Simulation summary

[rev-vdW-DF2//r²SCAN+rVV10] hydrogen-passivated silicon (111) surface outside the reaction site, reaction AsH3(g) → AsH2* + H* (dissociative adsorption) at two neighbouring top atoms (bare Si and bare Si), 1.15 nm² supercell (remark: not checked against measurements): adsorption energy of the reactant before it reacts (negative values mean binding) = -0.84 eV, energy change on going from the separated reactants to the product = -2.75 eV
[HSE06-D3(BJ)//r²SCAN+rVV10 with a ωB97M-V cluster correction] amorphous SiO2 with 4.1 F per nm², etch step (*O)2SiF2 + FNO(g) → (*O)SiF3 + *ONO (FNO breaking the Si-O back bond), at the Si that starts bonded to F at 1.56, F at 1.58, O at 1.60 and O at 1.61 Å, whose 1.61 Å bond breaks, 1.45 nm² cell (remark: not checked against measurements; one patch of a glass that a learned potential made; one site of one small amorphous model; the surface is metastable, as it has a lower form): ΔE_ads prior to reaction (< 0 when bound) = -0.26 eV, E_rxn (product minus isolated reactants) = -0.06 eV